single oxygen vacancy near the interface between (100)-oriented orthorhombic Hf₀.₅Zr₀.₅O₂ and the amorphous SiO₂ beneath it, 5.9 Å deep in the o-phase Hf₀.₅Zr₀.₅O₂, relative to interface 1 | HISS (remark: one site in one model; shallow levels aren't counted) | stable charge state (EF at VBM of orthorhombic Hf₀.₅Zr₀.₅O₂): 2 e | stable charge state with the Fermi level at the CBM of orthorhombic Hf₀.₅Zr₀.₅O₂: -2 e
near-interface H interstitial in the o-Hf₀.₅Zr₀.₅O₂(100)/a-Al₂O₃ stack, 6.4 Å inside o-Hf₀.₅Zr₀.₅O₂ from interface #1, 1 O neighbours at charge +1, 1 Hf and 2 Zr neighbours at charge -1 | HSE06 hybrid DFT (remark: one site in one model; shallow levels aren't counted) | stable charge state (EF at VBM of orthorhombic Hf₀.₅Zr₀.₅O₂): 1 e | stable charge state with the Fermi level at the CBM of orthorhombic Hf₀.₅Zr₀.₅O₂: -1 e